rhombohedral yttrium oxyfluoride, Si in an interstitial position (Siᵢ) / HSE06 (remark: this charge state isn't settled) / d_min(Si–O), q = -4 1.76 Å